Simulation summary

When the hafnium zirconium vanadium nitride HfZrVN₃ (space group Imm2) ((001)-plane biaxial strain: -1%) is calculated with PBE, the density of states within about 0.2 eV of the Fermi level is 0.407 states/eV per atom, the spin polarisation near the Fermi level is 20.01 % and the largest spin moment on one atom is 1.310 μB.
We ran r2SCAN on SnSiO4 (space group P21/c) (remark: doubtful) and found that its hole mass (harmonic mean over directions) is 1.875 m_e.
We ran LDA on ordered Ga₀.₅Al₀.₅P₀.₅As₀.₅ (space group R3m) and found that its volume is 21.1 Å³/atom.
When Cd4S3Te (space group Amm2) (+2% biaxial strain in the (010) plane) is calculated with PET-OMat-S (machine-learned potential), the energy relative to the unstrained cell is 5.063 meV/atom and the mean in-plane stress, positive in tension is 1.447 GPa.
When La3HgN (space group Pm-3m) (at 1 GPa) is calculated with PBE, the density of states within about 0.2 eV of the Fermi level is 0.852 states/eV per atom.
We ran PBE+D3(BJ) on Ga₃NSe₃ (space group P6̄2m) (at 4.5 gigapascals) and found that its change in volume is -20.48 %.
We ran PET-OMat-S (machine-learned potential) on a free-standing 2D crystal of ruthenium iron bromide RuFeBr₆ (isotropic in-plane strain of -0.8%) and found that its energy relative to the unstrained cell is 6.757 meV/atom and its mean in-plane stress, positive in tension is -0.896 N/m.
When SbNbO₄ (space group Cmmm) (at 4 gigapascals) is calculated with PBEsol, the longest distance from Nb to its first shell of neighbours is 2.036 Å and the change in volume is -2.482 %.